compound	case	functional	remark	log10 of the prefactor of the reaction from the adsorbed state in s⁻¹ (250 °C)	log10 of the rate constant of the reaction from the adsorbed state in s⁻¹ (250 °C)
amorphous SiO2 with a methylated surface, used as a model of SiOCH, having 2.8 Si-CH3 and 1.4 OH per square nanometer	reaction Mo(C6H6)2 → Mo(C6H6)* + C6H6, A = 1.45 nm², P = 10 Pa	transition-state theory on r2SCAN+rVV10	this method missed its lab check on sticking probabilities; a lower path may exist; an upper limit; from a constrained structure, not a true saddle; one patch of a glass that a learned potential made; the slab may have a lower form; with estimated vibrations	12.1	-1.4
clean (110) facet of W	reaction AlEt3 → AlEt2* + Et* (AlEt3 = triethylaluminium) at a full inhibitor layer of aniline (bound by aniline → C6H6N* + ½ H2; 2.0 per nm²), less one molecule per cell,, A = 1.48 nm², P = 10 Pa	transition-state theory on r2SCAN+rVV10	not checked against measurements; an unconfirmed saddle; with estimated vibrations	13.0	11.3
clean (0001) facet of Ru	reaction Ru(tmm)(CO)3 → C7H5O3Ru* + H* (by C-H scission; Ru(tmm)(CO)3 = tricarbonyl(trimethylenemethane)ruthenium) at a full inhibitor layer of butanal (bound by butanal → C4H7O* + ½ H2; 3.8 per nm²), less one molecule per cell,, A = 1.57 nm², P = 10 Pa	transition-state theory on r2SCAN+rVV10	not checked against measurements; an unconfirmed saddle; the inhibitors move aside, over an unknown barrier; with estimated vibrations	12.5	10.1
OH- and NH-terminated β-Si3N4(0001) (6.0 OH/nm², 6.0 NH/nm²)	reaction Mo(C6H6)2 → Mo(C6H6)* + C6H6, A = 1.50 nm², P = 10 Pa	transition-state theory on r2SCAN+rVV10	this method missed its lab check on sticking probabilities; a lower path may exist; an upper limit; from a constrained structure, not a true saddle; the slab has a lower form; with estimated vibrations	12.6	-15.3
a-Al2O3 with an OH site density of 7.2 sites/nm²	reaction [C5H5N]* + Mo(CO)6 → [C5H5N]Mo(CO)5* + CO at a full inhibitor layer of pyridine (bound by pyridine → pyridine*; 0.9 per nm²), A = 1.11 nm², P = 10 Pa	transition-state theory on r2SCAN+rVV10	not checked against measurements; from a constrained structure, not a true saddle; one patch of a glass that a learned potential made; the slab has a lower form; with estimated vibrations	12.3	-10.3
clean (110) facet of Mo	reaction SiMe(NMe2)3 → C7H20N3Si* + H* (by C-H scission; SiMe(NMe2)3 = tris(dimethylamino)(methyl)silane), A = 1.12 nm², P = 10 Pa	transition-state theory on r2SCAN+rVV10	this method missed its lab check on sticking probabilities; with estimated vibrations	12.7	9.7
clean (111) facet of Cu	reaction [C4H9S]* + Hf(OtBu)4 → OtBu* + [C4H9S]Hf(OtBu)3* (Hf(OtBu)4 = tetrakis(tert-butoxo)hafnium) at a full inhibitor layer of butanethiol (bound by BuSH → C4H9S* + ½ H2; 6.1 per nm²), less one molecule per cell,, A = 1.48 nm², P = 10 Pa	transition-state theory on r2SCAN+rVV10	not checked against measurements; a higher saddle may lie on the way; a surface atom is drawn up, over an unknown barrier; an inhibitor lifts off the surface, over an unknown barrier; an unconfirmed saddle; with estimated vibrations	12.7	-17.8
a-HfO2 with an OH site density of 6.7 sites/nm²	reaction [C4H9O3P]H* + HfCp(NMe2)3 → [C4H9O3P]Hf(C5H5)(NMe2)2* + HNMe2 (HfCp(NMe2)3 = (cyclopentadienyl)tris(dimethylamido)hafnium) at a full inhibitor layer of butylphosphonic acid (bound by BuPO3H2 + OH* → PC4H10O3* + H2O; 3.3 per nm²), less one molecule per cell,, A = 1.19 nm², P = 10 Pa	transition-state theory on r2SCAN+rVV10	not checked against measurements; from a constrained structure, not a true saddle; one patch of a glass that a learned potential made; with estimated vibrations	8.1	4.2